Simulation summary

NaI·H2O (Pmma) by r2SCAN+rVV10 => density 3.05 g/cm³, energy above competing phases 2 meV/atom, cohesive energy 3.25 eV/atom
cubic Ti₃VNi₄Sn₄ (P-43m), double counting: fixed, kelvin: 600 by PBEsol+DMFT at 600 K with a fixed double counting, paramagnetic => paramagnet's gap by DMFT 0.0 eV, mass enhancement by DMFT 1.4, electronic heat capacity coefficient γ by DMFT, per formula unit 24.3 mJ/(mol K²), paramagnet's largest lasting local moment along one axis by DMFT 0.9 μB, largest instantaneous local moment along one axis by DMFT 2.15 μB
rhombohedral Ti₂RuIr₂Sn₂ (R3m) by PBE => formation energy -0.64 eV per atom
monoclinic BaF₂ (P2₁/m) by PBE => density 5.12 g/cm³, cohesive energy 5.21 eV/atom [measured: BaF2 (Fm-3m): density 4.89 g/cm³ (printed as specific gravity), cohesive energy 366.7 kcal/mol]
trigonal CsPb₂CoO₆ (P-31m) by r2SCAN+rVV10 => net magnetic moment 0.00 μB per atom
tetragonal Y₂CoAl₄Si₂ (I4/mmm) by r²SCAN => shear modulus 76 GPa, Young's modulus 183 GPa
Mn2O3 (Ia-3) by r2SCAN+U => formation energy -2.01 eV per atom [measured: formation enthalpy -1.988 eV/atom (cubic)]
monoclinic CaLaMn₂O₆ (P2₁/m) by r²SCAN => formation energy -2.84 eV per atom
hexagonal Zr₂Tl₃C (P6₃/mmc), non-spin-polarized by r²SCAN => density 10.00 g/cm³, cohesive energy 4.58 eV/atom, states at Fermi level 0.64 per eV per atom
tetragonal Ti₂FeCoSb₂ (I-42d) by PBE => formation energy -0.50 eV per atom
Li2FeN2 (Ibam), no spin by r²SCAN => density 3.39 g/cm³, cohesive energy 3.81 eV/atom, states at Fermi level 0.615 per eV per atom
hexagonal GdNiZn (P-62m) by PBE => bulk modulus 82 GPa
Ag2IrCl6 (R-3) by r2SCAN+rVV10 => density 5.29 g/cm³, energy above competing phases -5 meV/atom, cohesive energy 3.12 eV/atom, states at Fermi level 0.55 per eV per atom
tetragonal YZr₂SbO₄ (P4/mmm) by r²SCAN => volume 15.0 Å³ per atom
orthorhombic GdU₂O₆F (Aem2) by r²SCAN (remark: the magnetic order is undecided) => net magnetic moment 0.90 μB per atom
RhPtGe (P-62m) by r²SCAN => net magnetic moment 0.00 μB per atom